DFT results

At the r2SCAN level, the point defect Sb_Te in K2PtTe2 (space group C2/m) (1 in 14) shows a lattice parameter a of 8.917 Å, a b lattice parameter of 10.29 Å, a lattice parameter c of 3.994 Å, an average distance from the dopant site to its 2 nearest neighbors of 2.604 Å and a relative change in volume per atom of 0.319 %.
At the r2SCAN level, the (11-20) surface of ordered K0.8Na0.2At (space group R-3m) (10.0 Å film) shows an electron affinity χ of 2.1 eV.
At the PBEsol level, a neutral Ir-on-Pd antisite in IrRhPd (space group P-3m1) (54-atom cell, from the pure elements) shows a formation energy E_f of 0.3 eV.
At the r²SCAN+rVV10+SOC level, the point defect Cu_Zr^0 in ordered Zr0.5Ti0.5CuSi2 (space group P4mm) (32-atom cell, from the pure elements) (remark: doubtful: it includes the strain energy of another functional's geometry) shows a formation energy E_f of 4.1 eV.
According to HSE06, the point defect B_i^0 in Zr10Ga6C (space group P-31m) (34-atom cell, from the pure elements) (remark: doubtful: it includes the strain energy of another functional's geometry) has a formation energy E_f of -1.1 eV.
According to PBEsol, the (010) surface of TiBi2 (space group Fddd) (5.1 Å film) has a γ_surf of 0.9 J/m^2.
At the HISS level, Zr6MnS2 (space group P31m) shows a maximum local spin moment of 3.252 μ_B.
At the PBEsol level, the (010) surface of strontium zirconium selenide (space group Pnma) (3.9 Å film) shows an electron affinity χ of 4.6 eV.
At the rSCAN level, ordered Sn0.5Si0.5O2 (space group C2221) (remark: doubtful: it includes the strain energy of another functional's geometry) shows a ΔEf of -2.2 eV per atom.
According to HISS, the (101) surface of Tl2SeI4 (space group I4/mmm) (17.6 Å film) (remark: doubtful: it includes the strain energy of another functional's geometry) has a γ_surf of 0.0 J/m^2.
At the HSE06 level, the (001) surface of Hägg carbide (Fe5C2) (4.9 Å film) (remark: doubtful) shows a work function of 4.1 eV.
At the rev-vdW-DF2 level, a slab cut parallel to the (001) plane of TiMoAl4 (about 12 Å thick ({001} on the underlying tetragonal axes)) shows a net spin moment of 0.0 μB per atom.
At the PBEsol level, La substituting for U in UAs (space group Fm-3m) (1 in 16) shows a lattice parameter a of 5.713 Å, an average distance from the dopant site to its 6 nearest neighbors of 2.923 Å and a relative change in volume per atom of 1.369 %.
At the r2SCAN level, the point defect Ta_i^0 in Cs2TaF2Br4 (space group C2/m) (36-atom cell, from the pure elements) shows a formation energy E_f of 3.2 eV.
At the PBEsol level, the (110) surface of AgP3O8 (space group C2/m) (8.2 Å film) shows an electron affinity χ of 3.2 eV.
According to PET-OMat-S (machine-learned potential), a 2D sheet of Hf2VTe6 (space group C2/m) (1 layer) (remark: doubtful: it includes the strain energy of another functional's geometry) has a ΔEf of -0.6 eV per atom.
At the PET-OMAD-S (machine-learned potential) level, ordered Zr0.5Ti0.5AsTe0.25Se0.75 (space group C2) shows a ΔEf of -1.0 eV per atom.
At the MACE-MPA-0 (machine-learned potential) level, TiMnGaC (space group P63mc) shows a polycrystalline shear modulus in the Voigt-Reuss-Hill approximation of 82.62 GPa, a modulus of elasticity (Hill average) of 200.7 GPa, an elastic stiffness c11 of 251.4 GPa, an elastic stiffness c12 of 71.47 GPa, an elastic stiffness c13 of 62.13 GPa and an elastic stiffness c33 of 177.7 GPa.
According to r²SCAN+SOC, the point defect v_Sn^0 (site 1 of 3) in La2Pt3AgSn4 (space group P-4m2) (30-atom cell) has a D(E) averaged from about 0.4 eV below to about 0.4 eV above EF of 0.486 states/eV per atom.
According to EAM (force field), WCo2Pt (space group I-4m2) has a mean atomic volume of 13 A^3/atom.
At the r²SCAN+SOC level, the (001) surface of chromous bromide (space group P42/mnm) (3.7 Å film) shows an E_vac − E_VBM of 5.7 eV.
According to r2SCAN, the (11-20) surface of IrPd5 (space group P-6m2) (4.1 Å film) has an average distance from each atom to its closest neighbor of 2.598 Å, a slab thickness between the outermost nuclei of 2.732 Å and a shortest interatomic distance d_min of 2.404 Å.
According to r²SCAN+rVV10, Sb substituting for Te (site 1 of 4) in TaMoSe2Te2 (space group P3m1) (1 in 12) (remark: doubtful: it includes the strain energy of another functional's geometry) has a substitution energy E_sub of 1.2 eV.
At the HSE06 level, the (10-10) surface of La3ZnAl3Si2 (space group P-62m) (18.7 Å film) shows a calculated band gap Eg of 0.0 eV.